Calculated properties

formula, space group, system, method, remark, result
a Si vacancy near the interface of HfO2/SiO2 on Si(110), -, "6.5 Å into the Si from interface 1, the upper (110) face of Si against SiO2, at a site bonded to 4 Si", r2SCAN, one site in one model; shallow levels aren't counted; a nearby site is lower; a lower state of another sort isn't counted; a broken-symmetry spin state, stable charge with the Fermi level at the VBM of Si 1 e; stable charge with the Fermi level at the CBM of Si -2 e
Hf on In's site near the interface of amorphous HfO2 on amorphous In2O3, -, "3.0 Å into the amorphous In2O3 from interface 1, at a site bonded to 6 O", HISS, one site in one model; includes a wider rearrangement of the stack; involves a charge at which the stack's own anions bond to each other; not converged with the cell's size, effective correlation energy U (charge +2) -0.87 eV
Ti, P63/mmc, "S trapped at a vacancy, sulfur uptake from gaseous S2 at a site bordered by 10 Ti, counting the cost of creating the vacancy", RPBE on rescaled r2SCAN geometries, not checked against measurements, solution energy (without zero-point energy) -1.28 eV; solution energy (with zero-point energy from r2SCAN) -1.25 eV
reaction Al(acac)Cl* → AlCl* + acac* on Al-terminated NiAl(100), -, acac: acetylacetonate, RPBE//rev-vdW-DF2, this method puts whole depositions too far uphill, reaction energy (each species adsorbed separately) -0.14 eV